Simulation summary

Crystal  Case  Theory  Remark  Thermochemical threshold E$_{th}$(0 K) [eV]
gas-phase dissociative ionization e⁻ + B(SiMe3)Cl2 → B(SiMe3)Cl⁺ + Cl + 2 e⁻  -  r2SCAN-D4//ωB97X-D3(BJ)  not checked against measurements  11.41
the gas-phase dissociative ionization e⁻ + GaMe(Me-amd) → GaMe⁺ + Me-amd + 2 e⁻  Me-amd: N,N'-dimethylacetamidinato  PBE0-D3(BJ)//ωB97X-D3(BJ)  not checked against measurements  10.00
gas-phase ion-pair formation e⁻ + ZnMe(dmae) → Zn(dmae)⁺ + CH3⁻ + e⁻  dmae: 2-dimethylaminoethoxo  ωB97M-V//ωB97X-D3(BJ)  not checked against measurements  9.73
gas-phase dipolar dissociation e⁻ + FeBr(CO) → FeBr⁻ + CO⁺ + e⁻  -  PBE0-D3(BJ)//ωB97X-D3(BJ)  not checked against measurements  14.13